First-principles data

Within DFT (r2SCAN), a neutral B vacancy (site 2 of 3) in AlB3P4 (R3m) (32-atom cell, from the pure elements) is found to have a defect formation energy of 3.7 eV.